## 4H-carborundum, substitutional F impurity at the C site adjacent to a substitutional As impurity at the Si site, 4H polytype, charge +1, spin 1/2, on the hexagonal site of Si and the quasi-cubic site of C, about C1 symmetry, nucleus: F with 2 Si at 1.77 Å, part of the defect, 2.59 Å from the atom with the most spin
PBEsol on HSE06 geometries results
Voronoi atomic spin population ρ: 0.059 electrons

## baddeleyite (zirconium(IV) oxide), O monovacancy adjacent to a substitutional Nb impurity at the Zr site, charge -1, spin 1, on the O site with 4 Zr at a mean 2.21 Å, about C1 symmetry, nucleus: Zr with 7 O at 2.05 to 2.29 Å, 3.43 Å from the atom with the most spin
PBEsol on HSE06 geometries results
Voronoi atomic spin population ρ: 0.022 electrons

## diamond cubic elemental silicon, interstitial N atom adjacent to a Bi substitutional, charge +1, spin 1/2, about Cs symmetry, nucleus: Si with 1 N at 1.73 Å and 3 Si at 2.30 to 2.56 Å, with the most spin
r2SCAN on HSE06 geometries results
remark: sensitive to the k-mesh
Voronoi atomic spin population ρ: 0.325 electrons

## monoclinic hafnium(IV) oxide (P21/c), interstitial F atom adjacent to a substitutional S impurity at the O site, charge 0, spin 1/2, on the O site with 3 Hf at a mean 2.08 Å, about C1 symmetry, nucleus: Hf with 7 O at 2.04 to 2.24 Å, 4.08 Å from the atom with the most spin
HSE06 results
remark: this charge is never the stable one
Voronoi atomic spin population ρ: 0.007 electrons
site-projected net spin of p character (PAW sphere): 0.001 electrons
Nd↑ − Nd↓ in the atom's PAW sphere: 0.006 electrons

## HfSiO4 (I41/amd), B on Si's site next to Si on Hf's site, charge 0, spin 1/2, about C1 symmetry, nucleus: Hf with 8 O at 2.00 to 2.49 Å, 2.49 Å from the atom with the most spin
DD-PBE0 on HSE06 geometries results
remark: a lower, rearranged state exists
Voronoi atomic spin population ρ: -0.010 electrons

## hexagonal lanthanum sesquioxide (P-3m1), La monovacancy adjacent to a substitutional Hf impurity at the La site, charge -3, spin 1/2, about C1 symmetry, nucleus: La with 7 O at 2.33 to 2.75 Å, 6.8 Å from the atom with the most spin
r2SCAN on HSE06 geometries results
remark: not fully relaxed; probably depends on the cell's size
Voronoi atomic spin population ρ: 0.006 electrons

## beta-trisilicon tetranitride, substitutional Hf impurity at the Si site adjacent to a substitutional B impurity at the Si site, charge 0, spin 1/2, about Cs symmetry, nucleus: Hf with 5 N at 1.97 to 2.62 Å, part of the defect, 2.04 Å from the atom with the most spin
HSE06 results
Voronoi atomic spin population ρ: -0.009 electrons
net s-electron spin within the atom's projector augmented-wave sphere: -0.001 electrons
site-projected net spin of p character (PAW sphere): 0.002 electrons
Nd↑ − Nd↓ in the atom's PAW sphere: -0.014 electrons

## cubic yttrium sesquioxide (Ia-3), substitutional Cl impurity at the O site, charge 0, spin 1/2, about C1 symmetry, nucleus: Y with 6 O at 2.23 to 2.37 Å, 3.54 Å from the atom with the most spin
PBEsol on HSE06 geometries results
Voronoi atomic spin population ρ: 0.132 electrons

## wurtzite GaN (P63mc), B on Ga's site next to interstitial F, charge 0, spin 1/2, about Cs symmetry, nucleus: F with 1 B at 1.38 Å, part of the defect, 2.0 Å from the atom with the most spin
HSE06 results
Voronoi atomic spin population ρ: 0.061 electrons
net s-electron spin within the atom's projector augmented-wave sphere: 0.010 electrons
site-projected net spin of p character (PAW sphere): 0.044 electrons

## zinc-blende Si0.5Ge0.5 (F-43m), substitutional Co impurity at the Si site, an ordered alloy, charge -1, spin 1, about Cs symmetry, nucleus: Si with 4 Ge at 2.39 to 2.41 Å, 3.93 Å from the atom with the most spin, mean of 4 alike
PBEsol on HSE06 geometries results
Voronoi atomic spin population ρ: 0.028 electrons

## ordered Hf0.5Zr0.5O2 (Pc), O monovacancy adjacent to a substitutional Y impurity at the Zr site, polar orthorhombic phase, Hf and Zr in alternate (001) planes, charge 0, spin 1/2, on the O site with 1 Hf and 2 Zr at a mean 2.11 Å, about C1 symmetry, nucleus: Hf with 7 O at 2.04 to 2.27 Å, 3.52 Å from the atom with the most spin
PBEsol on HSE06 geometries results
Voronoi atomic spin population ρ: 0.007 electrons

## diamond-cubic germanium (Fd-3m), S-vacancy complex, at the measured lattice, charge +1, spin 1/2, about Cs symmetry, nucleus: Ge with 3 Ge at 2.47 to 2.54 Å, 3.52 Å from the atom with the most spin, mean of 2 alike
r2SCAN on HSE06 geometries results
remark: probably depends on the cell's size; sensitive to the k-mesh
Voronoi atomic spin population ρ: 0.045 electrons